First-principles data

Calculations on SnSi7C8 in P3m1 (-1.2% biaxial strain in the (0001) plane) with HSEsol yield a calculated E_g of 1.47 eV.
With DFT (r2SCAN), we obtain for Mg2TiSiO6 in R3 a calculated E_g of 3.78 eV.
In experiments on Al0.5In0.5P (alloy, F-43m), the smallest direct gap is 2.61 eV (film, 6e+17 carriers per cm³, p-type cladding layer in laser structure, photoreflectance). With GW (G0W0@PBE), we obtain for InAlP2 in P3m1 (+2% biaxial strain in the (11-20) plane) a calculated E_g of 1.87 eV.
Calculations on GeSb2S2Te2 in R3m (+3% biaxial strain in the (0001) plane, other dimensions held) with DFT (LDA) yield a calculated E_g of 0.49 eV.
With DFT-PBEsol, we obtain for Al2PAs in R3m (+1% uniaxial strain along [0001]) a calculated E_g of 1.21 eV.
As measured, CdSnO3 (R-3) has a band gap of 3.07 eV (ilmenite). With HSE06@PBE, we obtain for ilmenite cadmium metastannate in R-3 a calculated E_g of 2.68 eV.
Experimentally, AlN (wurtzite, P63mc) at ambient pressure has a band gap of 6.2 eV (300 K, direct). Calculations on AlN in P63/mmc (at 2 GPa) with HSE06@PBE yield a calculated E_g of 2.93 eV.
Calculations on Sn3GeO4 in C2/m (at 1.5 GPa) with rev-vdW-DF2 yield a calculated E_g of 1.53 eV.
Calculations on GeZrTi2O8 in P-4m2 (on the lattice of HfZrTi2O8) with DFT-PBE yield a calculated E_g of 1.41 eV.
Calculations on WMoTe4 in P-6m2 (+0.5% biaxial strain in the (0001) plane) with GW (G0W0@PBE) yield a calculated E_g of 1.03 eV.
Calculations on SnSi4Ge5 in Cm (+1.2% biaxial strain in the (010) plane) with DFT-PBE yield a calculated E_g of 0.17 eV.
With HSE06@PBE, we obtain for CaCdF4 in R-3m (+2.25% biaxial strain in the (10-10) plane) a calculated E_g of 6.12 eV.